Simulation summary

According to DD-PBE0, HoBi<sub>2</sub>O<sub>4</sub>I in P4/mmm, no. 123 has a magnetic moment of 0.5 μB per atom.